Simulation summary

r²SCAN run on α-Ti (P6₃/mmc) finished: B_0 = 117 GPa; vs experimental value: bulk modulus = 108.4 GPa (α (hcp), 293 K)
Boltzmann equation in r2SCAN+U run on In₂MoO₆ (P4₂/mnm) finished: r2SCAN+U coherence fraction κ_C/(κ_P + κ_C) at 300 K = 6.98 %, ratio of κ_ph along the most conductive direction to that along the least conductive (300 K, Boltzmann equation, r²SCAN+U) = 1.02, r2SCAN+U BTE phonon thermal conductivity κ_ph in the direction of poorest heat conduction at 300 K = 8.43 W m⁻¹ K⁻¹, mean relative phonon linewidth at 300 K (r2SCAN+U) = 3.1 %, directionally averaged κ_L at 300 K (BTE, r2SCAN+U) = 8.52 W m⁻¹ K⁻¹
r2SCAN+DMFT at 600 K with a fixed double counting run on LaCoSb₂ (P4/nmm) (remark: with mostly assumed scattering) finished: electronic contribution to the thermal conductivity of the paramagnetic phase at 600 K (DMFT) = 25.3 W m⁻¹ K⁻¹
HSE06 run on Ag₂HgGeTeS₃ (Cm) finished: theoretical lowest direct bandgap = 0.90 eV, density = 5.84 g/cc, formation energy ΔE_cp relative to the most competing phases = 41 meV atom⁻¹
r²SCAN run on PrMn₂Si₂ (I4/mmm), (104) surface finished: surface energy = 1.36 J m⁻²
HSE06 run on MgCd₂(PO₄)₂ (P-1) finished: largest eigenvalue of the κ_l tensor at 300 K (HSE06 + BTE) = 3.69 W m⁻¹ K⁻¹
r2SCAN+rVV10 run on MgPo (F-43m) finished: net magnetic moment μ = 0.00 μ_B/atom
r²SCAN run on Sr₄CaO₅ (R-3m), temperature: 300 finished: lattice thermal conductivity along the c axis at 300 K (BTE, r2SCAN) = 6.80 W m⁻¹ K⁻¹
r²SCAN run on SrAlSiN₃ (Cc) finished: V/N = 12.2 Å³/atom
r²SCAN run on MgGa₂ (Pbam) finished: shear modulus = 19 GPa, E = 51 GPa
r2SCAN, quasi-harmonic to first order run on Ba₂YMn₃O₇ (Pmmm) finished: direction-averaged linear expansion coefficient α_L(300 K) computed with the r2SCAN functional = 12.5 ×10⁻⁶ K⁻¹, mean linear CTE (300–1000 K, r2SCAN) = 13.9 ×10⁻⁶ K⁻¹, average Grüneisen parameter at 300 K (r2SCAN) = 1.80, r2SCAN thermal pressure coefficient at 300 K = 4.63 MPa/K
linear response in r2SCAN run on hcp Cd, spin-orbit: if heavy finished: electron-phonon coupling strength = 1.00; vs experimental value: electron–phonon coupling constant = 0.42 (empirical value)